Computed values

r2SCAN+rVV10 with HSE06 band edges predicts that Ge_Se in 2H-MoSe2 (P63/mmc, No. 194) has a charge-state transition level (-/2-) referenced to the VBM of 1.06 eV and a charge-state transition level (-/2-) under the CBM of 0.33 eV. G0W0@r2SCAN + r2SCAN relaxation energies gives N on O's site in HfO2 (Pca21) (on the 4a site with 3 Hf + 1 O neighbours at a mean 2.21 Å) (remark: the host's gap may be too narrow; not converged with the cell's size; not checked against measurements) a charge-state transition level (4+/3+) referenced to the VBM of 0.54 eV, a charge-state transition level (3+/2+) referenced to the VBM of 1.64 eV, a charge-state transition level (2+/0) referenced to the VBM of 1.77 eV and a charge-state transition level (0/-) referenced to the VBM of 2.40 eV. HSE06 gives B_Ga in β-Ga2O3 (on the 4i site with 4 O neighbours at a mean 1.85 Å) (remark: the carriers may be the host's own; a charge may not be stable; the host's gap may be too narrow) a charge-state transition level (2+/+) referenced to the VBM of 0.46 eV and a charge-state transition level (2+/+) under the CBM of 3.76 eV. DD-r2SCAN predicts that Os_Si in α-quartz SiO2 (P3221, No. 154) (net spin 3 μB at charge -1 and 2 μB at charge -2, in a metastable form at charge -2) has a charge-state transition level (-/2-) referenced to the VBM of 9.27 eV and a charge-state transition level (-/2-) under the CBM of 1.31 eV. r2SCAN with HSE06 band edges predicts that Fe_i in monoclinic ZrO2 (P21/c, No. 14) (remark: a lower state may be missing; less sure for a partly filled d or f shell; the host's gap may be too narrow) has a charge-state transition level (3+/2+) referenced to the VBM of 2.17 eV, a charge-state transition level (3+/2+) under the CBM of 3.03 eV, a charge-state transition level (2+/+) referenced to the VBM of 3.29 eV, a charge-state transition level (2+/+) under the CBM of 1.91 eV, a charge-state transition level (+/0) referenced to the VBM of 4.09 eV and a charge-state transition level (+/0) under the CBM of 1.12 eV. HISS predicts that Rh_Al in alpha-Al2O3 (R-3c, No. 167) (net spin 1 μB at charge -3 and 0 μB at charge -4) (remark: one charge is never the lowest (negative U); an unsure charge correction; this method missed its lab check) has a charge-state transition level (3-/4-) referenced to the VBM of 8.35 eV and a charge-state transition level (3-/4-) under the CBM of 1.09 eV. DD-r2SCAN gives the (C_B–H_i) defect complex in cubic BN (in its lowest form at each charge) (remark: not checked against measurements) a charge-state transition level (0/2-) referenced to the VBM of 6.03 eV, a pressure coefficient of the (0/-2) charge transition level with respect to the valence band edge of 19 meV/GPa and a pressure coefficient of E_C − ε(0/-2) of -15 meV/GPa. G0W0@r2SCAN + r2SCAN+rVV10 relaxation energies predicts that Zn_W in 2H-WSe2 (remark: not converged with the cell's size; not checked against measurements) has a charge-state transition level (0/-) referenced to the VBM of 0.34 eV.